Calculated properties

[r2SCAN+rVV10] FeSi-type ruthenium monosilicide, Nb substituting for Ru (Nb_Ru), 1 in every 16 substituted: substitution energy = 1.0 eV
[SG4] CdZn2S3 (P31m), (10-10) facet, 11.7 Å thick: theoretical smallest direct gap = 2.045 eV
[DFT (r2SCAN)] Ga4Al2P3As3 (P-4m2): lattice constant a = 3.937 Å, lattice constant c = 16.67 Å
[DFT (r2SCAN)] BaRhSbO6 (P312): largest spin moment on one atom = 0.998 μB
[SevenNet-l3i5 (machine-learned potential)] SrAg4Ge2 (P2/m), neutral Ag self-interstitial (Ag_i), 28-atom cell, chemical potentials of the pure elements: formation energy = 1.5 eV
[B3LYP] CsCeCdSe3 (Cmcm): largest spin moment on one atom = 0.995 μB
[DFT (r2SCAN)] LiSn3BiTe5, (11-20) film, about 9 Å thick (on the ordered crystal's own axes), with Ge for the outermost Sn: theoretical smallest direct gap = 0.679 eV
[r2SCAN+D3(BJ)] cinnabar-type HgSe (P3221), B substituting for Hg, 16.7% B: mean distance from the doped site to its 2 nearest neighbours = 1.810 Å, change in volume per atom = -2.112 %
[mBEEF] ordered PtS0.8Se0.6Te0.6 (P3m1), neutral Te self-interstitial (Te_i), calculated in a cell of 45 atoms: density of states within about 0.4 eV of the Fermi level = 0.261 states/eV per atom
[WC] Zr2Ti2CN3 (R3m), (11-20) surface, 6.3 Å film: density of states within about 0.2 eV of the Fermi level = 0.419 states/eV per atom
[TM] full-Heusler MnCo2Al, Pt substituting for Co (Pt_Co), 1 in every 16 substituted: density of states within about 0.4 eV of the Fermi level = 0.533 states/eV per atom, spin polarisation near the Fermi level = 71.43 %, net spin moment of the cell = 33.02 μB, largest spin moment on one atom = 2.714 μB
[hybrid DFT (HSE06)] ordered W0.75Mo0.25Se0.75Te1.25 (P3m1), vanadium substituting for W (next to 6 Se), 1 in every 9 substituted (remark: doubtful: the moment doesn't fit the electron count, so bands are partly filled on this k-mesh): theoretical widest gap near the Fermi level = 0.379 eV, theoretical gap between filled and empty levels = 0.000 eV, net spin moment of the cell = 0.500 μB, largest spin moment on one atom = 1.468 μB
[revTPSS] ScTaC2 (Pmmn), B substituting for C (B_C) (next to 2 Sc and 4 Ta), dopant: B, 6.25%: density of states within about 0.4 eV of the Fermi level = 0.200 states/eV per atom
[DFT-LDA] argutite (germanium oxide), Mo substituting for Ge (Mo_Ge), 1 in every 8 substituted (remark: doubtful: the moment doesn't fit the electron count, so bands are partly filled on this k-mesh): net spin moment of the cell = 1.25 μB, largest spin moment on one atom = 0.940 μB
[DFT (PBEsol)] Zr4FeCu3 (P4/mmm), (110) surface, 11.3 Å film: work function = 3.9 eV
[DFT (PBEsol)] VO2 (Cmcm), (100) surface, 8.4 Å film: density of states within about 0.2 eV of the Fermi level = 0.405 states/eV per atom, spin polarisation near the Fermi level = 99.89 %, largest spin moment on one atom = 1.325 μB
[DFT (PBEsol)] MgScInS4 (Imma), Sb substituting for S (next to 1 In, 2 Mg and 1 Sc), 1 in 16: substitution energy = 3.2 eV
[DFT (PBEsol)] La2Cd3Ga2 (C2/m): density of states within about 0.4 eV of the Fermi level = 0.637 states/eV per atom, shear modulus (Hill average) = 28.90 GPa, Young's modulus (Hill average) = 75.34 GPa, Poisson's ratio (Hill average) = 0.303, longitudinal speed of sound in a polycrystal = 3.680 km/s, transverse speed of sound in a polycrystal = 1.956 km/s
[HSEsol+SOC] BaHOBr (Pnma), (010) facet, 4.3 Å thick (remark: doubtful: it includes the strain energy of another functional's geometry): surface energy = 0.3 J/m²
[DFT-LDA] Ti2Ni2Ga (P4/mbm), (100) facet, 10.0 Å thick: density of states within about 0.2 eV of the Fermi level = 1.073 states/eV per atom
[DD-r2SCANH] KCl3 (potassium trichloride) (P-1), Te substituting for Cl (Te_Cl) (4-fold site), 1 in every 24 substituted (remark: doubtful): theoretical widest gap near the Fermi level = 3.211 eV
[TASK] Bi3AsS3 (P21/m), (010) facet, 10.3 Å thick: ionization potential = 4.6 eV
[SOGGA11] Sn4BiTe5 (R-3m): density of states within about 0.4 eV of the Fermi level = 0.422 states/eV per atom
[hybrid DFT (HSE06)] RbHS (rubidium hydrogen sulfide) (R3m), neutral Rb self-interstitial (Rb_i), calculated in a cell of 36 atoms: theoretical widest gap near the Fermi level = 3.410 eV, theoretical gap between filled and empty levels = 0.363 eV, largest spin moment on one atom = 0.076 μB